rMS-RPBEl gives Pd8SnAs2 (P-1, no. 2) an average DOS within approximately ±0.4 eV of the Fermi level of 0.408 states/eV per atom.
SOGGA predicts that a neutral N interstitial in Au5Cu3Sn8 (P3m1) (48-atom cell) has an average DOS within approximately ±0.4 eV of the Fermi level of 0.361 states/eV per atom.
r2SCAN+SOC gives a Pb_Si center (site 1 of 3) in ordered BaMg0.5Zn1.5Si2 (P-4m2, no. 115) (5% Pb) (remark: doubtful) an average DOS within approximately ±0.4 eV of the Fermi level of 0.199 states/eV per atom.
r2SCAN+SOC gives a Si_C center in Ta3CN2 (P-6m2, no. 187) (25% Si) an average DOS within approximately ±0.4 eV of the Fermi level of 0.307 states/eV per atom.
LDA gives Y8Ge3TeSe4 (R-3m) an average DOS within approximately ±0.4 eV of the Fermi level of 0.266 states/eV per atom.
r2SCAN-L gives an Y_La center in CaLaPd5P2 (P4/mmm, no. 123) (1 in 4) an average DOS within approximately ±0.4 eV of the Fermi level of 0.250 states/eV per atom.
PBEsol gives CaIr2Si (I41/amd) an average DOS within approximately ±0.4 eV of the Fermi level of 0.479 states/eV per atom.
PBEsol predicts that NiPtLi12 (P2/m, no. 10) has an average DOS within approximately ±0.4 eV of the Fermi level of 0.411 states/eV per atom and an excess enthalpy over a mechanical mixture of R-3m NiLi6 and R-3m PtLi6 of 0.185 meV per atom.
r2SCAN gives a Rb substitutional on K in K2LaRuO6 (Fm-3m) (1 of 6 replaced) an average DOS within approximately ±0.4 eV of the Fermi level of 0.495 states/eV per atom.
vdW-DF3-opt2 gives an I_S center (next to 2 Mo and 1 V) in a sheet of MoVS4 (1 in 24) an average DOS within approximately ±0.4 eV of the Fermi level of 0.472 states/eV per atom.
PBEsol predicts that a Ni_Mn (q = 0) center in Mn2Fe5Ni3 (P2/m, no. 10) (40-atom cell) (remark: doubtful) has an average DOS within approximately ±0.4 eV of the Fermi level of 1.062 states/eV per atom, a spin polarisation near the Fermi level of -6.46 %, a net magnetic moment of the simulation cell (spin only) of 36.85 Bohr magnetons and a largest on-site spin moment of 2.490 Bohr magnetons.
r2SCAN predicts that V substituting for Co in CoPt3 (Pm-3m) (1 in 8) has an average DOS within approximately ±0.4 eV of the Fermi level of 0.796 states/eV per atom, a spin polarisation near the Fermi level of -10.70 %, a net magnetic moment of the simulation cell (spin only) of 21.43 Bohr magnetons and a largest on-site spin moment of 2.297 Bohr magnetons.
optB88-vdW gives Pd2CuSn (P4/mmm, no. 123) (remark: doubtful: the average over energy may be far from the value at the Fermi level itself, and can even change the other way) an average DOS within approximately ±0.4 eV of the Fermi level of 0.410 states/eV per atom.
optPBE-vdW predicts that a P_C center (site 2 of 2) in Hf5Ga2C3 (C2/m, no. 12) (1 in 9) has an average DOS within approximately ±0.4 eV of the Fermi level of 0.288 states/eV per atom.
HSE06 gives BaIr8P4 (I4/m, no. 87) an average DOS within approximately ±0.4 eV of the Fermi level of 0.293 states/eV per atom.
WC predicts that a Zn_Al center (3-fold site) in PdAl3 (P21/m, no. 11) (1 in 36) has an average DOS within approximately ±0.4 eV of the Fermi level of 0.261 states/eV per atom.
PBEsol predicts that a V_In (q = 0) center (site 3 of 5) in In5AlN5As (P1, no. 1) (24-atom cell) (remark: doubtful: a missing or small moment may come from starting with too little spin, or none) has an average DOS within approximately ±0.4 eV of the Fermi level of 0.327 states/eV per atom.
HSE06 predicts that a neutral Ga interstitial in Ta6Ga5 (P63/mmc) (44-atom cell) has an average DOS within approximately ±0.4 eV of the Fermi level of 0.270 states/eV per atom.
r2SCAN gives Sc2GeN (R-3m, no. 166) an average DOS within approximately ±0.4 eV of the Fermi level of 0.280 states/eV per atom.
PBEsol gives a Ta_Ti (q = 0) center (next to 4 Ge and 6 Si) in Ti3TaGe2Si6 (C222, no. 21) (48-atom cell) an average DOS within approximately ±0.4 eV of the Fermi level of 0.279 states/eV per atom.
HSE06 predicts that La3Cu (Pnma, no. 62) has an average DOS within approximately ±0.4 eV of the Fermi level of 0.963 states/eV per atom, a modulus of rigidity (Hill average) of 8.41 GPa, a Hill Young's modulus EH of 23.22 GPa and a Voigt-Reuss-Hill Poisson ratio ν_VRH of 0.380.
BLYP gives a V_Hf (q = 0) center (15-fold site) in Hf10PtSb5 (C2, no. 5) (32-atom cell) an average DOS within approximately ±0.4 eV of the Fermi level of 0.744 states/eV per atom.
PBEsol predicts that CsCl-type VRu has an average DOS within approximately ±0.4 eV of the Fermi level of 1.604 states/eV per atom.
PBEsol gives a V_Co (q = 0) center in Ru2CoNiAl4 (P4/mmm, no. 123) (32-atom cell) (remark: doubtful: the average over energy may be far from the value at the Fermi level itself, and can even change the other way) an average DOS within approximately ±0.4 eV of the Fermi level of 0.340 states/eV per atom.
PBEsol gives a neutral Ga-on-Ge antisite in LaIr2GaGe (P4/nmm) (30-atom cell) an average DOS within approximately ±0.4 eV of the Fermi level of 0.565 states/eV per atom.
r2SCAN gives a Sn_Bi center in Cu2BiO4 (C2/c, no. 15) (1 in 4) an average DOS within approximately ±0.4 eV of the Fermi level of 0.251 states/eV per atom, a spin polarisation near the Fermi level of 58.07 %, a net magnetic moment of the simulation cell (spin only) of 4.977 Bohr magnetons and a largest on-site spin moment of 0.524 Bohr magnetons.
r2SCAN predicts that Pt2Cu5 (C2/c, no. 15) has an average DOS within approximately ±0.4 eV of the Fermi level of 0.388 states/eV per atom.
r2SCAN gives a P_S center (next to 3 Ti) in TiMoS2Se2 (P3m1, no. 156) (1 in 8) an average DOS within approximately ±0.4 eV of the Fermi level of 0.195 states/eV per atom.
rev-vdW-DF2 predicts that a Cu_Au center (site 2 of 2) in ScRhAu2 (I-4m2, no. 119) (1 in 16) has an average DOS within approximately ±0.4 eV of the Fermi level of 0.502 states/eV per atom.
PBEsol predicts that a Ni_Al (q = 0) center in Hf4NiAl (P4/mcc, no. 124) (24-atom cell) has an average DOS within approximately ±0.4 eV of the Fermi level of 1.256 states/eV per atom.
HSE06 gives LaCo4Al (P-6m2, no. 187) (remark: doubtful: the cell isn't fully relaxed) an average DOS within approximately ±0.4 eV of the Fermi level of 0.509 states/eV per atom, a spin polarisation near the Fermi level of -28.79 % and a largest on-site spin moment of 2.195 Bohr magnetons.
PBEsol predicts that a Cu_Ir center in TiIrCoAl (P4mm, no. 99) (1 in 8) has an average DOS within approximately ±0.4 eV of the Fermi level of 0.683 states/eV per atom.